DFT results

Ga on the Co site (GaCo) (next to 9 Co and 3 Pd) in Co4 Fe2 Mn1 Pd2 (space group P3m1, trigonal) (6.25% Ga) was studied in DFT-PBEsol (remark: doubtful: the cells may be in different spin or electronic states, so their differences needn't come from the stated change), where its average DOS within approximately ±0.4 eV of the Fermi level equals 1.259 states/eV per atom, its spin polarization near the Fermi level equals -33.63 % and its net spin magnetic moment per cell equals 46.84 Bohr magnetons. Li2Ga22Ge3 (space group P1) (middle pair) was studied in DFT-HSE06 (remark: doubtful), where its average DOS within approximately ±0.4 eV of the Fermi level equals 0.276 states/eV per atom. Within DFT-r2SCAN, a neutral Hf vacancy (site 2 of 2) in Hf3Ti2N5 (space group I4/mmm) (50-atom cell) is found to have an average DOS within approximately ±0.4 eV of the Fermi level of 0.340 states/eV per atom. A neutral Zn monovacancy (VZn) in Ag5 Mg1 Zn2 (space group I4/mcm, tetragonal) (32-atom cell) was studied in r²SCAN-L, where its average DOS within approximately ±0.4 eV of the Fermi level equals 0.281 states/eV per atom. Within DFT-PBEsol, In on the Ag site (InAg) in Ag1 La1 Pt4 (space group F-43m, cubic) (1 in 8) is found to have an average DOS within approximately ±0.4 eV of the Fermi level of 0.540 states/eV per atom. Within DFT (LDA), Pb on the Co site (PbCo) in Co3 Si1 (space group P6_3/mmc, hexagonal) (1 in 18) is found to have an average DOS within approximately ±0.4 eV of the Fermi level of 1.351 states/eV per atom. Si on the P site (SiP) (next to 1 B) in B1 Ga1 P1 Sb1 (space group Cm, monoclinic) (1 in 6) was studied in EV93, where its average DOS within approximately ±0.4 eV of the Fermi level equals 0.115 states/eV per atom. A neutral Ir monovacancy (VIr) in B3 Ir1 (space group P6_3/mmc, hexagonal) (32-atom cell) was studied in optB88-vdW, where its average DOS within approximately ±0.4 eV of the Fermi level equals 0.317 states/eV per atom.